Zn3YRb2F12 (space group R-3m, rhombohedral) was studied in r²SCAN, where its calculated band-gap energy equals 0.00 eV. Mo4FeSr5O15 (space group P1, triclinic) was studied in r2SCAN+U, where its average QTAIM charge of Sr equals 1.64 e, its average QTAIM charge of Fe equals 1.91 e, its average QTAIM charge of Mo equals 2.41 e and its average QTAIM charge of O equals -1.32 e. In2Mg3Sr2 (space group C2/m, monoclinic) was studied in r²SCAN, where its maximum ρλ over the transport axes equals 30.8 ×10⁻¹⁶ Ω m² and its charge-current spin polarization Pj equals 10 %. RuMnZr2 (space group P4/mmm, tetragonal) was studied in r²SCAN, where its ε″ (interband, 0.5 eV) equals 62, its ε″ (interband, 0.75 eV) equals 50, its ε″ (interband, 1 eV) equals 58, its ε″ (interband, 1.25 eV) equals 46, its ε″ (interband, 1.5 eV) equals 31 and its ε″ (interband, 2 eV) equals 23. Within r2SCAN+U, AlCrNbO6 (space group P42nm) is found to have a μ0M of 0.26 T. Within r²SCAN, PdMgTe (space group C2, monoclinic) is found to have an average QTAIM charge of Mg of 1.62 e, an average QTAIM charge of Pd of -0.79 e and an average QTAIM charge of Te of -0.83 e. Within r²SCAN, Al2ZnPt3 (space group P4/mmm, tetragonal) is found to have a mean Bader atomic volume of platinum of 21.8 Å3, a mean Bader atomic volume of zinc of 10.9 Å3 and a mean Bader atomic volume of aluminum of 4.8 Å3. Within r²SCAN, Pt2EuSi2 (space group P4/nmm, tetragonal) is found to have a G-modulus of 41.1 GPa, a Young's modulus (Y) of 112 GPa, a Poisson ratio of 0.37, a density of 11.2 g cm⁻³, a B of 139 GPa and an elastic anisotropy (universal index) of 3.2. AuBa2At (space group R-3m, rhombohedral) was studied in r2SCAN+rVV10, where its 5p-projected electron count per Ba site in the occupied bands equals 6.0, its barycentre of the filled part of the Ba 5p band referenced to the Fermi energy equals -14.55 eV, its 5d-projected electron count per Au site in the occupied bands equals 9.8, its barycentre of the filled part of the Au 5d band referenced to the Fermi energy equals -4.88 eV, its 6p-projected electron count per At site in the occupied bands equals 5.7 and its barycentre of the filled part of the At 6p band referenced to the Fermi energy equals -4.42 eV. Within r2SCAN+rVV10, Pt2FrS3 (space group R-3m, rhombohedral) is found to have a Vzz(Fr) of -21.6 ×10²¹ V/m², an asymmetry parameter of the electric field gradient at Fr of 0.00, a Vzz(S) of -6.20 ×10²¹ V/m², an asymmetry parameter of the electric field gradient at S of 0.43, a magnitude of CQ(S) of 10.4 MHz and a highest ν_NQR(S) of 5.37 MHz. TmYO2(OH)2 (space group Pm) was studied in r²SCAN, where its volume per atom equals 10.7 Å3/atom. NaSnCO7P (space group P21/m, monoclinic) was studied in r2SCAN shifted to the HSE06 gap, where its b-axis refractive index at 589 nm equals 1.54, its 589 nm refractive index along an indicatrix axis inclined at 10° to a equals 1.58 and its principal refractive index at 589 nm (axis inclined 11° to c) equals 1.65. Within r²SCAN, LaBa3B24 (space group P4/mmm, tetragonal) is found to have a plasma frequency ωp of 2.77 eV, a Fermi-surface rms average of vF of 7.86 ×10⁵ m/s, a ρ0 × λ of 51.3 ×10⁻¹⁶ Ω m², a minimum plasma frequency of 1.69 eV, a maximum Drude plasma frequency of 3.17 eV and a resistivity–mean free path product along the best axis of 39.8 ×10⁻¹⁶ Ω m². Within r2SCAN+U, FrMnAtO6 (space group P312) is found to have a magnitude of the Mn spin magnetic moment with spin-orbit coupling of 2.58 μB. Within r²SCAN, Pd6WV (space group P-6m2, hexagonal) is found to have a plasma frequency ωp of 3.77 eV, a Fermi-surface rms average of vF of 4.06 ×10⁵ m/s, a ρ0 × λ of 15.4 ×10⁻¹⁶ Ω m², a minimum plasma frequency of 2.17 eV, a maximum Drude plasma frequency of 4.36 eV and a resistivity–mean free path product along the best axis of 11.5 ×10⁻¹⁶ Ω m². Within r2SCAN+rVV10, Mg2UBa2As4 (space group C2/m, monoclinic) is found to have a density of states at the Fermi level with spin-orbit coupling of 0.24 per eV per atom. UMn2Tl3Se6 (space group C2/m, monoclinic) was studied in r2SCAN+rVV10, where its energy above the ground-state hull equals 0.0 meV/atom, its cohesive energy (E_coh) equals 3.92 eV per atom, its density equals 7.68 g cm⁻³ and its ΔEf with SOC equals -0.881 eV per atom. Within HSE06, LiCu2TaSe4 (space group P-42m) is found to have a calculated band-gap energy of 2.36 eV. Within r²SCAN, Rh7Fe9 (space group Pm-3m, cubic) is found to have a small-sphere absorption in water over the 400–700 nm range of 10 μm²/μm³ and a small-sphere absorption in water over the 700–1350 nm range of 5.0 μm²/μm³. Within GW (G₀W₀@r2SCAN), Ca4Al6O12Te (space group I-43m) is found to have a calculated band-gap energy of 5.49 eV. Cu4MnMg (space group F-43m, cubic) was studied in r²SCAN, where its Re εr at 633 nm wavelength equals -12 and its ε″(633 nm) equals 11. Within r2SCAN+rVV10, ZnKSbTe3 (space group P21/m, monoclinic) is found to have a 3p-projected electron count per K site in the occupied bands of 6.0, a barycentre of the filled part of the K 3p band referenced to the valence band edge Ev of -14.19 eV, a 3d-projected electron count per Zn site in the occupied bands of 10, a barycentre of the filled part of the Zn 3d band referenced to the valence band edge Ev of -6.97 eV, a 5s-projected electron count per Sb site in the occupied bands of 1.9 and a barycentre of the filled part of the Sb 5s band referenced to the valence band edge Ev of -8.42 eV. IrNi2Fe5 (space group I4/mmm, tetragonal) was studied in r²SCAN, where its plasma frequency ωp equals 5.32 eV, its Fermi-surface rms average of vF equals 4.19 ×10⁵ m/s, its ρ0 × λ equals 10.1 ×10⁻¹⁶ Ω m², its minimum plasma frequency equals 5.18 eV, its maximum Drude plasma frequency equals 5.60 eV and its resistivity–mean free path product along the best axis equals 9.97 ×10⁻¹⁶ Ω m². Within r²SCAN, Au2CdF12 (space group C2/c, monoclinic) is found to have a formation energy from the elements of -1.33 eV per atom. V2NbSe4 (space group C2/m, monoclinic) was studied in r²SCAN, where its formation energy from the elements equals -0.97 eV per atom. Within r2SCAN+rVV10, La6SeBr8 (space group R-3, rhombohedral) is found to have an ε″ (interband, 0.5 eV) of 12, an ε″ (interband, 0.75 eV) of 4.5, an ε″ (interband, 1 eV) of 3.8, an ε″ (interband, 1.25 eV) of 5.8, an ε″ (interband, 1.5 eV) of 7.4 and an ε″ (interband, 2 eV) of 11. Cs2NaGdF6 (space group Fm-3m) was studied in r2SCAN shifted to the HSE06 gap, where its direct optical absorption onset E_onset at 10 μm⁻¹ equals 9.70 eV, its coefficient of direct absorption for 589 nm light equals 0.00 per μm and its theoretical maximum power conversion efficiency of a 0.5 μm thick solar cell from direct absorption equals 0.0 %. Within r2SCAN+rVV10 shifted to the HSE06 gap, Si5H8Cl4 (space group I-4) is found to have a zero-frequency electronic refractive index of 1.85, an electronic dielectric constant of 3.43, a n at 589 nm of 1.90, an optical anisotropy Δn in the long-wavelength limit of 0.057, a 589 nm birefringence of 0.059 and an Abbe number (νd) of 27. Within r²SCAN, NbNaO3 (space group Pnma, orthorhombic) is found to have an electron effective mass for density of states calculations of 1.6 mₑ, a conduction band effective density of states Nc at 300 K of 5.3e+19 cm^-3, an energy of the next conduction band above the lowest one of 0.00 eV, a valence-band hole effective mass of 4.3 mₑ, a valence band DOS mass of 14 mₑ and an effective valence band density of states (300 K) of 1.3e+21 cm^-3. Within r²SCAN, Rb3Na(CO3)2 (space group P-3m1) is found to have a calculated minimum direct band gap of 3.97 eV. Nb5Sr4BaO15 (space group P4/mmm, tetragonal) was studied in r²SCAN, where its reflectance at 450 nm equals 6 %, its reflectance at 550 nm equals 12 %, its reflectance at 633 nm equals 82 % and its reflectance at 650 nm equals 84 %. PtAc2CsO5 (space group P4/mbm, tetragonal) was studied in r²SCAN, where its average QTAIM charge of Cs equals 0.81 e, its average QTAIM charge of Pt equals 1.03 e, its average QTAIM charge of Ac equals 2.25 e and its average QTAIM charge of O equals -1.27 e.